DFT results

Compound	Case	Theory	Remark	¹⁷O quadrupolar coupling constant C_Q [MHz]
amorphous In-Ga-Zn oxide (In:Ga:Zn = 1:4:1)	O atom (bonded to 1 In and 2 Ga at 1.82 to 2.22 Å), defect-free, quenched sample 7	r2SCAN with semicore states	such values missed their lab check; a learned potential made the glass; the sign means little, as η is near 1	4.52